r²SCAN gives Zn₃CdTeSe₂S (Cm) a volume of 24.7 Å³ per atom.

GGA-PBE predicts that a neutral O vacancy in stishovite (SiO2) (P42/mnm) (under -3.6% of biaxial strain in the (001) plane, 24-atom cell, Si-rich) has an energy of formation of 2.28 eV.